Computed values

When K1 Mg4 P3 (R-3m) is calculated with GGA-PBEsol, the conduction-band effective mass is 0.36 m₀.
We ran GGA-PBEsol on Mg1 O5 Zn4 (C2/m) and found that its conduction-band effective mass is 0.22 m₀.
When CaSiO2S (P4mm) is calculated with r²SCAN, the conduction-band effective mass is 0.33 m₀.
When Mg4 O8 Si1 Sn1 (P3m1) is calculated with GGA-PBEsol, the conduction-band effective mass is 0.41 m₀.
We ran r²SCAN on Al4 As4 Mg1 Se1 (R3m) and found that its conduction-band effective mass is 0.34 m₀.
We ran GGA-PBEsol on Al1 Ga2 N4 Sc1 (P-4m2) and found that its conduction-band effective mass is 0.29 m₀.
When Cu2 S1 Se3 Si1 Zn1 (Cm) is calculated with r2SCAN-L, the conduction-band effective mass is 0.14 m₀.
When Ba4 Se3 Te1 (I4/mmm) is calculated with GGA-PBEsol (remark: doubtful), the conduction-band effective mass is 0.38 m₀.
When Cs1 La2 Na1 Te4 (P2/m) is calculated with GGA-PBEsol (remark: doubtful), the conduction-band effective mass is 0.52 m₀.
When Cd3 S1 Te3 Zn1 (Cm) is calculated with GGA-PBEsol, the conduction-band effective mass is 0.07 m₀.
We ran r²SCAN on Bi1 In4 S12 Sb3 (Pm) and found that its conduction-band effective mass is 0.47 m₀.
When BaRaCaSeO6 (F-43m) is calculated with PBEsol+D3(BJ), the conduction-band effective mass is 0.49 m₀.
We ran r²SCAN on Bi1 Na1 Se1 Te1 (R3m) and found that its conduction-band effective mass is 0.18 m₀.
We ran r²SCAN on Be2Zn2TeSe3 (C2) and found that its conduction-band effective mass is 0.26 m₀.
We ran r²SCAN on MgZnCd2S3Se (Cm) and found that its conduction-band effective mass is 0.18 m₀.
We ran r2SCAN+D3(BJ) on BiRhI6 (C2) and found that its conduction-band effective mass is 1.13 m₀.